## a free-standing (001) film of 6 cation layers cut from tetragonal (P42/nmc) HfO2, indexed on a 3.6 × 3.6 × 5.2 Å cell, with 4 H2O taken up on each face per 25 Å² cell
r2SCAN on r2SCAN+rVV10 geometries results
remark: the same calculation in r2SCAN+rVV10 missed its lab check; the film left that phase as it relaxed, and what it became depends on the search
energy change from the bare film (per H2O taken up, negative if favorable): -1.110 eV

## isolated slab with 6 metal-atom layers built from bulk ferroelectric Pca21 Hf0.5Zr0.5O2 in the (001) orientation, polar axis c, Hf and Zr in alternate planes, with 1 × (O replaced by 2 F) on each face per 26 Å² cell, faces named by its polarization as cut
r2SCAN on r2SCAN+rVV10 geometries results
remark: not checked against measurements; the film left that phase as it relaxed, and what it became depends on the search; rough, as the bare film leaves this phase
energy change from the bare film (per O replaced by 2 F, taking up HF and giving off H2O, negative if favorable): -2.703 eV